Relaxed structures from a DFT study of Cl on O's site next to La on Zr's site in ZrO2 (P21/c)

They can include metastable forms and reference structures, such as a clean host or a free molecule. Learned potentials proposed many of the starting structures, and made any amorphous part.

A periodic cell (ClLaO95Zr47, charge +2), relaxed in r2SCAN:
144
Lattice="-4.2817 -10.4501 -5.2588 4.2817 -10.4501 5.2588 -11.1779 5.2251 5.2588" pbc="T T T"
Zr -3.377 -10.228 -3.754
O -4.995 -9.114 -2.744
O -4.463 -6.569 -2.512
O -4.564 -11.707 -2.431
O -7.801 -9.697 -1.943
O -2.495 -14.762 -1.804
O -2.644 -9.571 -1.808
O -2.623 -4.266 -1.739
Zr -6.113 -5.498 -1.538
Zr -5.982 -10.569 -1.386
Zr -8.978 -8.076 -1.093
Zr -3.776 -8.029 -1.095
Zr -3.772 -13.307 -1.049
O -7.168 -12.202 -0.981
O -2.092 -17.384 -0.762
O -2.095 -12.167 -0.789
O -12.358 -6.984 -0.837
O -7.237 -7.047 -0.838
O -2.068 -6.958 -0.814
O -5.565 -4.011 -0.157
O -0.188 -19.543 -0.143
O -5.398 -14.405 -0.076
O -0.217 -14.388 -0.094
O -10.545 -9.205 -0.104
O -5.365 -9.164 -0.07
O -0.253 -9.186 -0.097
O -0.124 -4.061 -0.136
O -10.579 -3.98 -0.103
O -10.039 -6.529 0.109
O -4.93 -6.511 0.115
O -4.912 -11.7 0.168
O -3.056 -13.946 0.832
O -8.192 -8.767 0.766
O -13.357 -3.479 0.835
O -8.285 -3.472 0.829
O -3.069 -8.673 0.851
O -3.457 -3.334 0.863
Zr -1.275 -18.026 1.113
Zr -6.469 -12.848 1.104
Zr -1.322 -12.834 1.098
Zr -11.637 -7.63 1.114
Zr -6.507 -7.619 1.12
Zr -1.323 -7.618 1.117
Zr -11.631 -2.386 1.119
Zr -6.561 -2.44 1.102
La -1.366 -2.636 1.21
Zr -4.27 -15.467 1.541
Zr 0.926 -15.427 1.545
Zr -9.403 -10.253 1.528
Zr 0.913 -10.22 1.522
Zr 1.005 -5.069 1.546
Zr -9.431 -5.022 1.527
Zr -4.303 -5.045 1.538
Zr -4.238 -10.222 1.566
Zr -4.609 0.263 1.569
O -2.545 -16.585 1.811
O -7.658 -11.323 1.781
O -2.524 -11.314 1.814
O -12.853 -6.114 1.817
O -7.685 -6.104 1.792
O -2.458 -5.982 1.752
O -7.655 -0.84 1.799
O -0.716 -14.365 2.511
O -5.849 -14.317 2.519
O -10.959 -9.113 2.517
O -5.834 -9.092 2.525
O -0.67 -9.14 2.537
O -10.999 -3.884 2.528
O -5.846 -3.878 2.526
O -5.944 1.396 2.545
O -5.352 -17.031 2.739
O -10.466 -11.811 2.745
O -10.518 -6.57 2.742
O -5.363 -6.563 2.743
O -0.181 -6.629 2.746
O -0.491 -4.057 2.698
O -10.496 -1.341 2.745
O -5.365 -1.322 2.74
O -5.354 -11.789 2.754
O -0.22 -11.815 2.754
O 1.77 -9.395 3.289
O -8.647 -14.802 3.429
O -8.64 -9.57 3.43
O -8.66 -4.356 3.416
O -3.48 -4.359 3.439
O -3.56 -14.858 3.459
O -3.528 -9.592 3.48
O -8.676 0.854 3.459
Zr -6.917 -15.893 3.739
Zr -6.915 -10.659 3.728
Zr -1.815 -10.677 3.724
Zr -12.087 -5.44 3.735
Zr -6.941 -5.433 3.73
Zr -12.049 -0.231 3.732
Zr -12.026 -10.67 3.76
Zr -1.755 -5.451 3.751
Zr -6.993 -0.236 3.779
Zr 0.256 -13.354 4.138
Zr 0.484 -8.036 4.13
Zr -4.661 -2.825 4.128
Zr -9.779 -13.258 4.157
Zr -4.72 -13.287 4.151
Zr -9.833 -8.055 4.156
Zr -4.715 -8.047 4.159
Zr -9.861 -2.859 4.152
Zr -9.821 2.414 4.15
O -2.992 -12.234 4.403
O 2.03 -12.075 4.432
O -8.113 -6.954 4.445
O -2.962 -6.982 4.406
O -8.129 -1.751 4.446
O -8.085 -12.173 4.461
O -6.269 -9.183 5.144
O -6.241 -3.959 5.125
O -1.138 -9.151 5.16
O -5.775 -6.486 5.349
O -10.889 4.028 5.258
O -10.9 -11.679 5.393
O -5.778 -11.717 5.382
O -0.777 -11.708 5.374
O -10.93 -6.491 5.373
O -0.628 -6.497 5.368
O -10.909 -1.32 5.391
O -5.785 -1.288 5.364
Cl 1.765 -10.669 5.509
O -9.04 -3.558 5.994
O -3.927 -3.441 6.034
O -9.072 -8.715 6.074
O -3.966 -8.672 6.092
O -9.078 1.741 6.085
O 1.228 -8.762 6.152
Zr -2.254 -7.564 6.334
Zr -7.339 -2.425 6.334
Zr -7.346 -7.618 6.351
Zr -5.082 -4.993 6.731
Zr -5.129 -10.224 6.782
O -3.358 -6.032 7.029
O -8.547 -11.309 7.096
O -8.546 -6.135 7.117
O -8.506 -0.931 7.099
O -6.653 -3.888 7.737
O -6.701 -9.087 7.773
O -6.166 -6.556 7.941
Zr -7.644 -5.341 8.875

A periodic cell (ClLaO95Zr47), relaxed in r2SCAN:
144
Lattice="-4.2817 -10.4501 -5.2588 4.2817 -10.4501 5.2588 -11.1779 5.2251 5.2588" pbc="T T T"
Zr -3.371 -10.229 -3.731
O -4.95 -9.104 -2.752
O -4.518 -6.608 -2.542
O -4.4 -11.738 -2.405
O -2.535 -14.795 -1.788
O -7.849 -9.584 -1.75
O -2.615 -9.578 -1.798
O -2.82 -4.554 -1.745
Zr -6.144 -5.538 -1.556
Zr -6.06 -10.629 -1.522
Zr -3.787 -13.294 -1.068
Zr -9.023 -8.06 -1.089
Zr -3.812 -8.063 -1.108
O -2.049 -17.452 -0.867
O -7.198 -12.218 -0.881
O -2.049 -12.2 -0.816
O -12.36 -6.993 -0.844
O -7.267 -7.027 -0.815
O -2.048 -7.034 -0.835
O -0.208 -19.54 -0.128
O -5.41 -14.417 -0.081
O -0.222 -14.401 -0.096
O -10.571 -9.186 -0.097
O -5.399 -9.179 -0.11
O -0.222 -9.208 -0.096
O -5.646 -4.051 -0.134
O -10.56 -3.959 -0.103
O -4.917 -11.718 0.146
O -10.069 -6.483 0.126
O -4.924 -6.528 0.098
O -3.382 -3.498 0.706
O -3.084 -13.922 0.843
O -3.077 -8.7 0.839
O -13.358 -3.454 0.838
O -8.258 -8.677 0.869
O -8.283 -3.433 0.871
Zr -1.339 -18.07 1.087
Zr -6.477 -12.836 1.1
Zr -1.337 -12.837 1.08
Zr -11.648 -7.618 1.116
Zr -6.508 -7.635 1.113
Zr -1.318 -7.649 1.117
Zr -11.611 -2.396 1.119
Zr -6.53 -2.397 1.128
La -1.397 -2.517 1.206
Zr -4.292 -15.457 1.527
Zr 0.905 -15.471 1.537
Zr -9.4 -10.235 1.536
Zr -4.253 -10.238 1.526
Zr 0.961 -10.242 1.502
Zr -4.299 -5.073 1.53
Zr 0.963 -5.053 1.534
Zr -9.41 -5.013 1.541
Zr -4.278 0.232 1.539
O -2.56 -16.556 1.776
O -7.652 -11.297 1.791
O -2.52 -11.305 1.791
O -12.804 -6.066 1.799
O -7.654 -6.056 1.788
O -2.484 -6.063 1.774
O -7.669 -0.843 1.797
O -2.53 -0.662 1.799
O -0.799 -14.393 2.487
O -5.861 -14.315 2.525
O -10.961 -9.093 2.528
O -5.835 -9.111 2.518
O -0.638 -9.145 2.528
O -10.976 -3.873 2.533
O -5.837 -3.89 2.526
O -5.864 1.355 2.523
O -5.359 -17.025 2.741
O -0.232 -11.854 2.72
O -10.46 -11.782 2.735
O -5.36 -6.591 2.737
O -0.173 -6.629 2.744
O -0.535 -4.033 2.669
O -5.352 -1.347 2.727
O -5.341 -11.795 2.757
O -10.494 -6.57 2.751
O -10.505 -1.341 2.757
O -3.465 -4.342 3.406
O -3.58 -14.859 3.462
O -8.667 -14.819 3.451
O 1.688 -9.684 3.496
O -8.672 -9.629 3.494
O -3.517 -9.605 3.466
O -8.682 -4.396 3.505
O -8.654 0.869 3.461
Zr -6.928 -15.887 3.738
Cl 2.407 -12.592 3.737
Zr -12.036 -10.657 3.742
Zr -1.778 -10.669 3.717
Zr -6.902 -10.649 3.735
Zr -1.744 -5.469 3.739
Zr -12.066 -5.437 3.735
Zr -6.936 -5.444 3.743
Zr -12.104 -0.253 3.735
Zr -6.924 -0.205 3.724
Zr 0.107 -13.447 4.119
Zr -4.67 -2.831 4.128
Zr -9.837 2.409 4.147
Zr -4.7 -13.282 4.16
Zr -9.765 -13.219 4.166
Zr -9.827 -8.057 4.163
Zr -4.69 -8.059 4.156
Zr 0.491 -8.086 4.157
Zr -9.847 -2.822 4.172
O -8.047 -12.207 4.431
O -2.942 -12.235 4.416
O -8.056 -7.048 4.378
O -2.951 -6.995 4.413
O -8.088 -1.76 4.407
O -6.266 -9.17 5.149
O -1.118 -9.196 5.141
O -6.251 -3.949 5.132
O -11.299 1.128 5.106
O -0.647 -11.753 5.343
O -5.75 -6.484 5.336
O -5.762 -1.255 5.35
O -10.888 4.083 5.26
O -10.913 -11.699 5.37
O -5.769 -11.701 5.383
O -10.899 -6.493 5.375
O -0.627 -6.506 5.358
O -10.932 -1.324 5.388
O -9.112 -8.651 6.145
O -3.95 -8.687 6.089
O 1.178 -8.653 6.093
O -3.932 -3.455 6.052
O -9.126 -3.378 6.131
O -9.124 1.802 6.111
Zr -2.205 -7.627 6.349
Zr -7.335 -2.369 6.319
Zr -7.352 -7.59 6.354
Zr -5.071 -5.012 6.733
Zr -5.134 -10.212 6.793
O -8.353 -5.839 6.815
O -8.519 -11.289 7.033
O -3.349 -6.058 7.026
O -8.463 -0.821 7.033
O -6.624 -3.811 7.746
O -6.688 -9.094 7.761
O -6.143 -6.539 7.938
Zr -7.588 -5.213 8.89

A periodic cell (ClLaO95Zr47, charge -1, net moment 1 μB), relaxed in r2SCAN:
144
Lattice="-4.2817 -10.4501 -5.2588 4.2817 -10.4501 5.2588 -11.1779 5.2251 5.2588" pbc="T T T"
Zr -3.376 -10.232 -3.732
O -4.954 -9.106 -2.751
O -4.496 -6.614 -2.551
O -4.406 -11.742 -2.411
O -2.539 -14.798 -1.79
O -2.621 -9.59 -1.801
O -2.786 -4.594 -1.772
O -7.847 -9.586 -1.746
Zr -6.063 -10.632 -1.523
Zr -6.086 -5.494 -1.546
Zr -3.788 -13.295 -1.07
Zr -3.811 -8.063 -1.109
Zr -8.999 -8.049 -1.09
O -2.05 -17.453 -0.868
O -7.2 -12.222 -0.879
O -2.05 -12.203 -0.823
O -2.034 -7.06 -0.841
O -12.363 -6.995 -0.846
O -7.248 -7.02 -0.811
O -0.126 -4.099 -0.155
O -0.214 -19.55 -0.125
O -5.412 -14.418 -0.082
O -0.212 -14.402 -0.116
O -10.564 -9.183 -0.103
O -5.4 -9.185 -0.111
O -0.224 -9.218 -0.095
O -10.572 -3.964 -0.108
O -5.756 -4.052 -0.039
O -4.919 -11.721 0.142
O -10.068 -6.48 0.122
O -4.9 -6.548 0.111
O -3.383 -3.534 0.706
O -3.087 -13.921 0.833
O -3.074 -8.71 0.836
O -13.362 -3.457 0.838
O -8.258 -8.672 0.872
O -8.32 -3.405 0.889
Zr -1.345 -18.064 1.094
Zr -6.474 -12.841 1.1
Zr -1.33 -12.836 1.085
Zr -11.645 -7.62 1.107
Zr -6.509 -7.626 1.107
Zr -1.324 -7.649 1.116
Zr -11.605 -2.402 1.111
Zr -6.51 -2.401 1.118
La -1.412 -2.519 1.197
Zr -4.275 -15.456 1.535
Zr 0.912 -15.473 1.532
Zr 0.947 -10.255 1.506
Zr -9.401 -10.237 1.528
Zr -4.257 -10.24 1.526
Zr -4.321 -5.08 1.541
Zr 0.957 -5.053 1.531
Zr -9.407 -5.005 1.539
Zr -4.289 0.231 1.531
O -2.557 -16.562 1.778
O -7.652 -11.296 1.782
O -2.54 -11.314 1.794
O -12.807 -6.069 1.791
O -7.66 -6.051 1.798
O -2.492 -6.076 1.782
O -7.675 -0.837 1.808
O -2.538 -0.666 1.8
O -0.823 -14.399 2.438
O -5.866 -14.32 2.524
O -10.962 -9.097 2.516
O -5.839 -9.113 2.516
O -0.641 -9.14 2.527
O -10.983 -3.879 2.533
O -5.862 1.357 2.52
O -5.84 -3.891 2.566
O -5.358 -17.024 2.741
O -10.463 -11.786 2.731
O -0.251 -11.843 2.705
O -10.499 -6.575 2.743
O -5.37 -6.595 2.746
O -0.172 -6.625 2.745
O -0.541 -4.032 2.664
O -5.347 -1.349 2.735
O -5.347 -11.8 2.755
O -10.498 -1.351 2.751
O -3.464 -4.341 3.412
O -8.673 -14.827 3.455
O -3.569 -14.836 3.453
O 1.681 -9.686 3.498
O -8.676 -9.636 3.489
O -3.52 -9.601 3.465
O -8.691 -4.402 3.516
O -8.656 0.868 3.47
Zr -6.927 -15.89 3.736
Cl 2.376 -12.606 3.726
Zr -12.037 -10.658 3.739
Zr -6.903 -10.653 3.731
Zr -1.774 -10.678 3.717
Zr -1.747 -5.47 3.74
Zr -12.068 -5.442 3.73
Zr -12.114 -0.254 3.717
Zr -6.925 -0.208 3.721
Zr -6.942 -5.443 3.753
Zr 0.083 -13.498 4.14
Zr -4.676 -2.834 4.137
Zr -9.843 2.404 4.147
Zr -4.696 -13.287 4.163
Zr -9.773 -13.225 4.169
Zr -9.827 -8.059 4.154
Zr -4.694 -8.065 4.157
Zr 0.488 -8.085 4.156
Zr -9.853 -2.823 4.175
O -8.048 -12.219 4.416
O -2.947 -12.229 4.418
O -8.055 -7.053 4.377
O -2.958 -6.99 4.419
O -8.09 -1.765 4.412
O -6.268 -9.17 5.145
O -1.126 -9.18 5.135
O -6.258 -3.951 5.152
O -5.754 -6.484 5.343
O -10.899 4.074 5.261
O -10.913 -11.705 5.363
O -5.777 -11.695 5.376
O -0.656 -11.718 5.352
O -10.891 -6.498 5.364
O -0.627 -6.504 5.358
O -10.93 -1.327 5.392
O -5.767 -1.258 5.352
O -9.109 -8.651 6.134
O -3.952 -8.685 6.091
O 1.174 -8.657 6.09
O -3.936 -3.458 6.061
O -9.133 -3.38 6.139
O -9.125 1.799 6.11
Zr -2.204 -7.626 6.348
Zr -7.344 -2.374 6.324
Zr -7.357 -7.595 6.357
Zr -5.078 -5.015 6.742
Zr -5.13 -10.22 6.794
O -8.359 -5.841 6.816
O -8.503 -11.294 7.005
O -3.354 -6.061 7.028
O -8.467 -0.82 7.032
O -6.68 -9.095 7.757
O -6.635 -3.817 7.757
O -6.15 -6.542 7.943
Zr -7.603 -5.227 8.896
